Sr2Ag4BiSb3 in C222, orthorhombic was studied in hybrid DFT (HSE06), where its mean density of states in a window of roughly ±0.4 eV centred on EF equals 0.207 states/eV per atom. PtGaSi in P4/nmm, tetragonal was studied in MS0, where its mean density of states in a window of roughly ±0.4 eV centred on EF equals 0.307 states/eV per atom. Ir4Bi4TeS3 in R3, rhombohedral was studied in hybrid DFT (HSE06), where its calculated VBM–CBM gap equals 1.05 eV. BaSr2CaMg4Co4Ga8 in I4/mmm, tetragonal was studied in MACE-MPA-0 (machine-learned potential), where its bulk modulus B equals 53 GPa. The (0001) facet of RhCu2 in P-3m1, trigonal (18.8 Å thick film) was studied in DFT (PBEsol), where its mean density of states in a window of roughly ±0.2 eV centred on EF equals 0.869 states/eV per atom. Within HSE12, V2MoNi in P4/mmm, tetragonal is found to have a calculated VBM–CBM gap of 0.00 eV. The (010) surface of Ge2Bi2Se5 in Cm (8.6 Å film) was studied in TM (remark: doubtful: it includes the strain energy of another functional's geometry), where its surface energy σ equals 0.27 J/m². Within DFT (r2SCAN), the (110) facet of La2Ni2Au in Cmmm, orthorhombic (11.3 Å thick film) is found to have an E_vac − EF of 2.59 eV.